Calculated properties

- Mn<sub>23</sub>B<sub>6</sub> (space group Fm-3m, cubic): r2SCAN calculated band gap 0.00 eV
- TeOF2 (space group P21): HSE06 calculated band gap 5.69 eV
- Ag<sub>16</sub>Ga<sub>15</sub>AsTe<sub>8</sub>S<sub>24</sub> (space group P1, triclinic): r2SCANh calculated band gap 1.88 eV
- LiIn<sub>2</sub>S<sub>3</sub>Br (space group R-3m, rhombohedral): HSE06 calculated band gap 2.71 eV